PET-MAD-S 1.6 (machine-learned potential) gives InAuCa2 (P4/mmm, no. 123) an enthalpy of formation of -0.7 eV per atom.

hybrid DFT (HSE06) gives NaMgCuF6 (P312) an enthalpy of formation of -2.6 eV per atom.

DFT (PBEsol) predicts that NbTa5C3 (P3m1, no. 156) has an enthalpy of formation of -0.6 eV per atom.

AM05 predicts that Cd3HgSTe3 (Amm2, no. 38) (remark: doubtful: it includes the strain energy of another functional's geometry) has an enthalpy of formation of -0.3 eV per atom.

DFT (LDA) predicts that Au2GeO3 (Cc, no. 9) (remark: doubtful: it includes the strain energy of another functional's geometry) has an enthalpy of formation of -0.7 eV per atom.

r2SCAN+D3(BJ) predicts that K2PF5 (I4mm, no. 107) has an enthalpy of formation of -2.7 eV per atom.

DFT (PBEsol) predicts that Zn4BeS4Te (R3m, no. 160) has an enthalpy of formation of -0.7 eV per atom.

hybrid DFT (HSE06) gives Zr3Pt2LiZn3 (P-62m) (remark: doubtful: it includes the strain energy of another functional's geometry) an enthalpy of formation of -0.7 eV per atom.

DFT (LDA) predicts that PbCdSb2 (I-42d, no. 122) has an enthalpy of formation of 0.1 eV per atom.

LAK predicts that GaB3N3P (R3m) (remark: doubtful: it includes the strain energy of another functional's geometry) has an enthalpy of formation of -0.5 eV per atom.

vdW-DF3-opt2 gives IrWGe (F-43m, no. 216) an enthalpy of formation of 0.1 eV per atom.

hybrid DFT (HSE06) gives Ca2PtIn (P4/mmm) (remark: doubtful: it relaxed to a cell whose proportions differ from the given one's by over 8%) an enthalpy of formation of -0.7 eV per atom.

r2SCAN+D3(BJ) gives ScGe2 (Cmcm, no. 63) an enthalpy of formation of -0.6 eV per atom.

DFT (PBEsol) predicts that Ir6Ge2Si (P-6) has an enthalpy of formation of -0.1 eV per atom.

vdW-DF3-opt2 predicts that CuRuZrSc (P4mm, no. 99) has an enthalpy of formation of -0.4 eV per atom.

r2SCAN+rVV10 gives GaCdZnNaO4 (I-4, no. 82) (remark: doubtful: it relaxed to a cell whose proportions differ from the given one's by over 8%) an enthalpy of formation of -1.7 eV per atom.

MACE-MPA-0 (machine-learned potential) gives GaNi2Ge (P63/mmc, no. 194) an enthalpy of formation of -0.3 eV per atom.

hybrid DFT (HSE06) predicts that CuAu-ordered GaCuS2 (P-4m2, no. 115) has an enthalpy of formation of -0.7 eV per atom.

DFT (PBEsol) gives B7N5Sb2 (I-4m2, no. 119) an enthalpy of formation of -0.2 eV per atom.

optB86b-vdW gives SnGaTi4 (P-6m2, no. 187) an enthalpy of formation of -0.4 eV per atom.

HSE06+D3(BJ) predicts that W2Ta2Se6TeS (Cm, no. 8) has an enthalpy of formation of -0.8 eV per atom.

DFT (r2SCAN) gives ZnNa2O2 (I4/mmm, no. 139) an enthalpy of formation of -1.5 eV per atom. In experiments on ZnNa2O2 (phase not stated), the formation enthalpy is -188 kcal/mol (298 K).

AM05 gives Zn2NbZr3 (P4/mmm, no. 123) (remark: doubtful: it includes the strain energy of another functional's geometry) an enthalpy of formation of -0.2 eV per atom.

vdW-DF3-opt2 gives LiSbS (P21/m, no. 11) an enthalpy of formation of -0.8 eV per atom.

vdW-DF-C09 gives In4HgP4Se (R3m, no. 160) (remark: doubtful: it includes the strain energy of another functional's geometry) an enthalpy of formation of -0.2 eV per atom.

TM predicts that Be2SrPAs (I4mm, no. 107) has an enthalpy of formation of -0.7 eV per atom.

DFT (LDA) gives MgGeZn3O5 (Imm2) an enthalpy of formation of -1.7 eV per atom.

LAK predicts that ZnMg2CdSeTe3 (Amm2, no. 38) (remark: doubtful: it includes the strain energy of another functional's geometry) has an enthalpy of formation of -0.8 eV per atom.

DFT (LDA) gives B3GaSb4 (P3m1, no. 156) an enthalpy of formation of 0.4 eV per atom.

hybrid DFT (HSE06) predicts that Cd2PbRb2S4 (C2/m, no. 12) has an enthalpy of formation of -0.9 eV per atom.

hybrid DFT (HSE06) gives Au2Si (Fm-3m, no. 225) an enthalpy of formation of 0.1 eV per atom.

PET-OMat-S (machine-learned potential) gives PtLaGe (I41md, no. 109) an enthalpy of formation of -1.1 eV per atom.